DFT results

When a neutral Se vacancy (3-fold site) in a sheet of Bi2SSe2 (35-atom cell) is calculated with LDA (remark: doubtful), the electron affinity is 5.4 eV. We ran HSE06 on a (100)-oriented surface of orthorhombic Ag₂SnS₂Te in Cmc2₁, #36 (12.3 Å film) and found that its mean distance to the nearest neighbour is 2.473 Å, its distance between the film's outermost nuclei is 10.35 Å and its shortest distance between two atoms is 2.372 Å. We ran HSE06 on a (112̄0)-oriented surface of rhombohedral Hf₂InC in R3m, #160 (6.6 Å film) and found that its density of states within about 0.2 eV of the Fermi level is 0.595 states/eV per atom. When an Au_{Ag} center (next to 10 Ag and 2 Pd) in trigonal Pd₂Ag₇ in P3̄1m, #162 (1 in 21) is calculated with r²SCAN, the substitution energy is -0.2 eV. When a neutral V_{Zn} center (site 3 of 5) in trigonal Mg₃Zn₅S₅Te₃ in P3m1, #156 (48-atom cell) is calculated with r²SCAN (remark: doubtful: the moment doesn't fit the electron count, so bands are partly filled on this k-mesh), the net spin moment of the cell is 0.878 μB and the largest spin moment on one atom is 0.216 μB. We ran GGA-PBEsol on a Ra_{K} center in tetragonal perovskite KNbO₃ (1 in 6) and found that its theoretical widest gap near the Fermi level is 1.684 eV and its theoretical gap between filled and empty levels is 0.000 eV. When monoclinic ordered Si₀.₂₅Ge₀.₇₅S in C2, #5 is calculated with rev-vdW-DF2 (remark: doubtful: the gap is so narrow that the bands may be crossed or inverted), the theoretical band gap is 0.1 eV. We ran PBEsol+DMFT on a Hg_{Zn} center in tetragonal Fe₃ZnAl₄ in P4/mmm, #123 (1 in 4) and found that its largest lasting moment of a d shell in the paramagnet is 1.306 μB and its largest instantaneous moment of a d shell is 2.011 μB. When a neutral V_{Fe} center in hexagonal Mn₅FeGe₃ in P6₃/mcm, #193 (36-atom cell) is calculated with r²SCAN, the mean outward shift of the defect site's first shell of neighbours is -0.127 Å and the largest shift of a host atom is 0.181 Å. We ran r²SCAN on Sc4BiTe3 in I4/mmm and found that its lattice constant a is 5.915 Å and its lattice constant c is 11.84 Å. We ran LDA on Zr3AlC2 MAX phase in P63/mmc and found that its density of states within about 0.4 eV of the Fermi level is 0.313 states/eV per atom. When a Pb_{Mg} center (12-fold site) in anticotunnite Mg₂Si (1 in 16) is calculated with LDA (remark: doubtful: it includes the strain energy of another functional's geometry), the substitution energy is 0.9 eV. When a N_{O} center in infinite-layer CaCuO₂ (1 in 16) is calculated with SevenNet-0 (machine-learned potential), the substitution energy is 3.8 eV. When a neutral Pb_{Te} center (site 1 of 2) in orthorhombic Pb₃CdSeTe₃ in Pmmm, #47 (32-atom cell) is calculated with r²SCAN, the mean outward shift of the defect site's first shell of neighbours is 0.022 Å and the largest shift of a host atom is 0.166 Å. We ran r²SCAN on the (10-10) surface of Zr3Rh2PdAl3 in P-62m (12.3 Å film) and found that its density of states within about 0.2 eV of the Fermi level is 0.673 states/eV per atom. When trigonal Mo₃MnAl₂C₂ in P3m1, #156 is calculated with GGA-PBEsol, the transverse speed of sound in a polycrystal is 4.151 km/s and the elastic Debye temperature is 591.6 K. We ran rVV10 on a two-dimensional (2D) nanosheet of monoclinic SnGeSb₄Te₈ in Pm, #6 (1 layer) (remark: doubtful) and found that its ionization potential is 5.3 eV. When a neutral Ta_{Hf} center in rhombohedral HfTa₂Nb₂ in R3̄m, #166 (35-atom cell, from the pure elements) is calculated with PET-OMat-S (machine-learned potential), the formation energy is -0.1 eV. When orthorhombic ScHI₂ in Cmcm, #63 is calculated with LDA, the theoretical band gap is 1.9 eV. We ran HISS on a Cd_{Si} center in B2 RuSi (1 in 16) and found that its density of states within about 0.4 eV of the Fermi level is 0.123 states/eV per atom. We ran r²SCAN on HfN in P63/mmc and found that its formation energy is -1.9 eV per atom. Experiment gives HfN (B1, Fm-3m) a formation enthalpy of -88.2 kcal/mol (298 K). We ran GGA-PBEsol on MgAgLa4HgSn in Pmmm and found that its theoretical band gap is 0.0 eV. When triclinic ordered PtSe₁.₂Te₀.₈ in P1̄, #2 is calculated with rev-vdW-DF2, the density of states within about 0.4 eV of the Fermi level is 0.362 states/eV per atom. We ran HSE06 on a (0001)-oriented surface of rhombohedral Fe₂Co₃ in R3̄m, #166 (4.0 Å film) and found that its net magnetic moment is 2.4 μB per atom. We ran HSE06 on a neutral V_{Ti} center in a sheet of TiSnS₃Se (36-atom cell, from the pure elements) (remark: doubtful: it includes the strain energy of another functional's geometry) and found that its formation energy is 4.9 eV. We ran GGA-PBEsol on a neutral Si-on-Mg antisite (next to 2 Mg, 8 Rh and 4 Si) in Mg2Rh3Si in Cmmm (36-atom cell) and found that its density of states within about 0.4 eV of the Fermi level is 0.213 states/eV per atom. When a (11-20) film of BaGeAs (about 9 Å thick, with Al for the outermost As) is calculated with MS1, the work function is 3.3 eV. When monoclinic InGa₄NAs₄ in Cm, #8 is calculated with r²SCAN, the theoretical gap between filled and empty levels is 0.000 eV. We ran LDA on a neutral V_{Ir} center in tetragonal TiIr₂Cu in P4/mmm, #123 (32-atom cell) and found that its density of states within about 0.4 eV of the Fermi level is 0.704 states/eV per atom. When tetragonal ScSbS in P4/nmm, #129 is calculated with GGA-PBEsol (remark: doubtful), the density of states within about 0.4 eV of the Fermi level is 0.084 states/eV per atom. When tetragonal Pd₄AgZn₅ in P4/mmm, #123 is calculated with GGA-PBEsol, the lattice constant a is 2.870 Å and the lattice constant c is 17.05 Å. We ran SG4 on a neutral Y_{Pt} center in tetragonal La₂YPt₂ in P4/mbm, #127 (30-atom cell, from the pure elements) (remark: doubtful: it includes the strain energy of another functional's geometry) and found that its formation energy is 3.2 eV.